Calculated properties

compound, case, method, length of the shortest palladium–palladium bond [Å], length of the longest palladium–palladium bond [Å], minimum substrate–adsorbate bond length d(Pd–C) [Å], max. Pd-C bond length (substrate-adsorbate) [Å]
clean Pd(111) surface, "surface Pd atom (bonded to 9 Pd, and to 2 C of the adsorbate; 0.1 Å above the adsorbate-free surface's top heavy atom; one of 2 alike) beside intact adsorbed aniline, surface coverage 0.95 nm⁻²", r2SCAN+rVV10, 2.71, 2.92, 2.18, 2.33